Calculated properties

aluminum sulfide (space group R3); GGA-PBEsol (remark: without LO-TO splitting); highest phonon wavenumber at q = 0 (without LO–TO splitting) 547 cm-1
1T-titanium diselenide (space group P-3m1), biaxially strained by -1.5% in the (0001) plane; DFT-LDA (remark: without LO-TO splitting); highest phonon wavenumber at q = 0 (without LO–TO splitting) 324 cm-1